We ran r²SCAN on CeCoZn2 [Cmcm] and found that its calculated Eg is 0.00 eV. We ran r²SCAN on a (001)-oriented In4IrBa surface [Pmma] and found that its work function Φ is 2.73 eV. When HgMg2Se3 [Imm2] is calculated with HSE, the calculated Eg is 2.14 eV. When Nb2Ba4O9 [P-3c1] is calculated with HSE, the calculated Eg is 4.98 eV. When Sc3NaSe4 [R-3m] is calculated with r²SCAN, the mass per unit volume is 4.55 g cm⁻³, the ΔE vs. competing phases is 13 meV per atom, the cohesive energy is 4.73 eV per atom and the DOS at EF is 0.46 per eV per atom. When Lu2SiI2 [R-3m] is calculated with r²SCAN, the bulk modulus B0 is 20 GPa. When Ba2La2O5 [Cmce] is calculated with MPB, on r2SCAN with the gap of HSE06, the shortest wavelength with anomalous dispersion in a waveguide is 600 nm. We ran DD-r2SCANH on calcium ferrite-type Al2MgO4 and found that its DD-r²SCANH direct–fundamental gap difference Eg,dir − Eg is 0.00 eV.